Simulation summary

When CeS (phase not stated) is measured, the work function is 3.66 eV (1500 K, thermionic emission).
Task: estimate the WC result for a (110)-oriented surface of cerium sulfide CeS in Fm-3m (7.9 Å slab).
Answer: vacuum work function 2.15 eV

Q: What does BLYP+D3 give for BiGa2Sb in I-42d?
A: The calculated occupied-unoccupied gap is 0.000 eV.

Task: estimate the PET-OMat-S (machine-learned potential) result for nickel substituting for indium in indium gallium telluride InGaTe2 in R-3m (on 1 of 7 sublattice sites).
Answer: ΔE_sub 0.83 eV

Task: estimate the EAM (force field) result for a (11-20)-oriented surface of CoCu intermetallic in R-3m (4.9 Å slab).
Answer: γ_surf 1.99 J/m²

Task: estimate the SevenNet-0+D3(BJ) (machine-learned potential) result for Bi2S2ICl in Pmn21.
Answer: G_VRH 8.26 GPa, Hill-averaged Young's modulus 22.06 GPa, maximum phonon frequency at Γ (simulation cell) 269.2 cm^-1, mixing energy relative to BiSCl and BiSI in the Pnma structure 9.301 meV atom⁻¹ and Poisson's ratio from the Hill-averaged bulk and shear moduli 0.335

Q: What does WC give for the Mg2N4SiSn (100) surface in I-4 (7.1 Å slab) (remark: doubtful: it includes the strain energy of another functional's geometry)?
A: The γ_surf is 2.96 J/m².

Task: estimate the WC result for a nanosheet of magnesium zinc chloride Mg2ZnCl6 in C2/m (2-layer stack).
Answer: calculated energy gap 4.79 eV

Task: estimate the GGA-PBEsol result for the PdSSe (010) surface in Pca21 (11.4 Å slab).
Answer: ionization potential 5.22 eV